| Formula | Space group | System | Theory | Result |
|---|---|---|---|---|
| Bi2Sb2Te3Se3 | - | atomically thin sheet | GGA-PBEsol | CBM depth below vacuum 4.96 eV |
| Y2ScInN4 | C2/m | +2.4% uniaxial strain along [001], other dimensions held | GGA-PBEsol | elastic strain energy 7.372 meV per atom; σ_uniaxial (tensile > 0) 7.371 GPa |
| YTe3 | - | atomically thin sheet | DFT-LDA | density of electronic states g(E) within roughly 0.2 eV on either side of the Fermi level 0.247 states/eV per atom |
| Li3SbTe4 | P-43m | - | r2SCAN meta-GGA | Hill shear modulus 3.39 GPa; Hill Young's modulus E_H 8.53 GPa; elastic constant C11 13.13 GPa; elastic constant C12 2.20 GPa; elastic constant C44 2.44 GPa |